First-principles data

tetragonal Bi$_{2}$VSr [I4/mmm, tetragonal] | PBEsol | density of states within about 0.2 eV of the Fermi level: 0.570 states/eV per atom | spin polarisation near the Fermi level: 43.13 % | largest spin moment on one atom: 2.512 μB
Ba3Mg2Bi3 [P-4m2], at 4.5 GPa | PET-OMat-S (machine-learned potential) | volume: 34.2 Å³/atom
rock-salt LiI, (001)-plane biaxial strain: -3%, cell clamped out of plane | HSE06@PBE | calculated smallest direct gap: 5.708 eV; vs observed: unstrained LiI (rock salt, Fm-3m): band gap = 6.1 eV (mostly low-temperature values)
monoclinic Co$_{3}$IrSi$_{4}$ [Pm, monoclinic] | LDA (remark: doubtful: it includes the strain energy of another functional's geometry) | formation energy: -0.66 eV/atom
tetragonal NbTiSr$_{2}$O$_{6}$ [I4/m, tetragonal], (001)-plane biaxial strain: +3%, cell clamped out of plane | PBEsol | density of states within about 0.2 eV of the Fermi level: 0.224 states/eV per atom | energy relative to the unstrained cell: 25.16 meV/atom | mean in-plane stress, positive in tension: 10.59 GPa
orthorhombic Nb$_{2}$TaP$_{3}$ [Fdd2, orthorhombic], applied [010]–[001] shear of +4.5% | MACE-MPA-0 (machine-learned potential) | energy relative to the unstrained cell: 10.96 meV/atom | shear stress: 5.035 GPa
trigonal HfSeS [P$\bar{3}$m1, trigonal] | PET-OMat-S+D3(BJ) (machine-learned potential) | volume: 22.8 Å³/atom
orthorhombic Bi$_{2}$NiFe [Cmmm, orthorhombic], +2.4% [100] uniaxial strain | PBEsol | calculated band gap: 0.00 eV
NbPt2S2Te4 [P3m1], +2% biaxial strain in the (0001) plane | PBEsol | density of states within about 0.2 eV of the Fermi level: 0.604 states/eV per atom
tetragonal Ni$_{2}$WTi [P4/mmm, tetragonal] | MACE-MPA-0 (machine-learned potential) | bulk modulus: 197 GPa
TiCr3O6 [R3], +2% uniaxial strain along [1-100] | PBEsol | net magnetic moment: 0.20 μB/atom
MnFePd3Ni3 [P-4m2], +2% biaxial strain in the (001) plane | PBEsol | lattice constant a: 3.753 Å | lattice constant c: 7.231 Å | density: 9.884 g/cm³ | mean distance to the nearest neighbour: 2.558 Å | shortest distance from Pd to its first shell of neighbours: 2.538 Å | longest distance from Pd to its first shell of neighbours: 2.694 Å